Au₂Sn₃ (R-3c) by TM => DOS near EF (about ±0.2 eV) 0.437 states/eV per atom
Y₂C, (10-11) surface slab, ~9 Å thick, outermost Y replaced by Sc by r²SCAN => DOS near EF (about ±0.2 eV) 0.889 states/eV per atom
La₄AgIn (P4/mmm), (110) face, 11.1-Å-thick slab by HSEsol => DOS near EF (about ±0.2 eV) 0.878 states/eV per atom
LaNiCuSi₂ (P4/nmm), (100) face, 8.2-Å-thick slab by r2SCAN+rVV10 => DOS near EF (about ±0.2 eV) 0.585 states/eV per atom
CrPdP, (10-10) surface slab, ~11 Å thick, outermost Cr replaced by Mn by r²SCAN => DOS near EF (about ±0.2 eV) 0.296 states/eV per atom, DOS spin polarization near EF 61.49 %, maximum atom-resolved spin moment 4.067 Bohr magnetons
Mg₅TiIr₆, (001) surface slab, approx. thickness: 13 Å, orientation: {110} (parent cubic basis) by GGA-PBEsol => DOS near EF (about ±0.2 eV) 0.547 states/eV per atom
TiTa₂NbC₄ (I-4m2), (100) face, 11.0-Å-thick slab by r²SCAN => DOS near EF (about ±0.2 eV) 0.402 states/eV per atom
HfGe₂ (P6₂22) by LDA => DOS near EF (about ±0.2 eV) 0.377 states/eV per atom
Ti₃Ga (Pmmn), (100) face, 4.6-Å-thick slab by GGA-PBEsol => DOS near EF (about ±0.2 eV) 1.673 states/eV per atom
V₅Al (Cmmm) by r2SCAN+D3(BJ)-ATM => DOS near EF (about ±0.2 eV) 0.887 states/eV per atom
Y₃GaSe₂ (Immm), (010) face, 11.5-Å-thick slab by HSEsol => DOS near EF (about ±0.2 eV) 0.227 states/eV per atom
Ti4SiC2S (P-6m2) by HSEsol => DOS near EF (about ±0.2 eV) 0.308 states/eV per atom
BaNiGe2 (R-3m) by GGA-PBEsol => DOS near EF (about ±0.2 eV) 0.439 states/eV per atom, mean magnitude of the group velocity on the Fermi surface 5.178 10⁵ m/s
Rh₈Pd (I4/mmm), (110) face, 11.4-Å-thick slab by MVS => DOS near EF (about ±0.2 eV) 1.679 states/eV per atom
TiAl₆ (C2/m), (100) face, 4.7-Å-thick slab by GGA-PBEsol (remark: doubtful) => DOS near EF (about ±0.2 eV) 0.633 states/eV per atom
ordered Mg₀.₅Zn₀.₅Sc (P4mm), (110) face, 4.4-Å-thick slab by r²SCAN => DOS near EF (about ±0.2 eV) 1.101 states/eV per atom